With r2SCAN+rVV10 with PBEsol's Born charges and ε∞, we obtain for the Ruddlesden-Popper phase Sr<sub>5</sub>Ti<sub>4</sub>O<sub>13</sub> with 1 Ba substituted for Sr in a cell of 2 formula units (stress-free, space group Amm2, the ideal Ruddlesden-Popper cell's axes a ≤ b, single domain at 0 K and fixed strain) (remark: this method missed its lab check; a very soft mode makes the permittivity uncertain along one axis; functionals disagree over twofold along one direction; functionals disagree on whether it's polar; its symmetry isn't settled) a lower bound on the mean static permittivity of 970, a lower bound on the static permittivity along a of 1400, a lower bound on the static permittivity along b of 1400 and a static permittivity along c of 50.5.